B2 TaRu by OFR2 → enthalpy of formation -0.26 eV per atom
CuBC4N4 [P-43m] by PET-MAD-S 1.6+D3(BJ) (machine-learned potential) → enthalpy of formation 0.16 eV per atom
Mo1 N2 Nb3 [P3m1] by HSE → enthalpy of formation -0.69 eV per atom
OsN3O3Br [P63mc] by r2SCAN+rVV10 (remark: doubtful: it includes the strain energy of another functional's geometry) → enthalpy of formation -0.08 eV per atom
ordered Mg₀.₅Zn₀.₅S [P3m1] by RPA@r2SCAN (remark: doubtful: it includes the strain energy of another functional's geometry) → enthalpy of formation -1.43 eV per atom
Li2 Mg1 Se4 Si1 [I4̄2m] by HSE → enthalpy of formation -1.10 eV per atom
Mg1 Se2 V1 [C2/m] by HSE → enthalpy of formation -1.39 eV per atom
In1 N4 Sc2 Y1 [Pmmm] by r²SCAN → enthalpy of formation -1.54 eV per atom
KLiNb2O6 [Amm2] by MS0 → enthalpy of formation -2.70 eV per atom
Cu1 F6 Mg1 [C2/m] by r²SCAN (remark: doubtful: it includes the strain energy of another functional's geometry) → enthalpy of formation -2.04 eV per atom
Fe6CSi2 [P-62m], spins ferromagnetic by GGA-PBEsol → enthalpy of formation -0.27 eV per atom
Ni7 Rh1 [Fm3̄m] by r²SCAN → enthalpy of formation 0.01 eV per atom
Hg2Be3SSe4 [R3m] by GGA-PBEsol → enthalpy of formation -0.48 eV per atom
IrCu [I41/amd] by HSE → enthalpy of formation 0.20 eV per atom
Ca2PdPtAu2Al4 [Amm2] by PET-OMat-S (machine-learned potential) → enthalpy of formation -0.78 eV per atom
Al2 In1 N6 Sc3 [Amm2] by LDA (remark: doubtful: it includes the strain energy of another functional's geometry) → enthalpy of formation -1.54 eV per atom
Co5 Nb2 Ni4 W1 [Pmm2] by r²SCAN (remark: doubtful: it includes the strain energy of another functional's geometry) → enthalpy of formation -0.05 eV per atom
F6 Mg1 Ti1 [R3̄] by RPA@r2SCAN (remark: doubtful: it includes the strain energy of another functional's geometry) → enthalpy of formation -3.60 eV per atom
Ge2 Mg4 Ni1 Pd1 [P6̄m2] by RPA@r2SCAN → enthalpy of formation -0.34 eV per atom
Rh1 Ta1 [Cmmm] by HSE (remark: doubtful: it includes the strain energy of another functional's geometry) → enthalpy of formation -0.58 eV per atom
Cr4 Ta5 W1 [P4/mmm] by r2SCAN+rVV10 → enthalpy of formation 0.07 eV per atom
In5Ga3As5Sb3 [R3m] by r²SCAN → enthalpy of formation -0.27 eV per atom
H1 Rh1 S2 [Pmn2₁] by LDA (remark: doubtful: it includes the strain energy of another functional's geometry) → enthalpy of formation -0.49 eV per atom
Co1 Nb1 Rh2 [P4/mmm] by RPA@r2SCAN (remark: doubtful: it includes the strain energy of another functional's geometry) → enthalpy of formation -0.38 eV per atom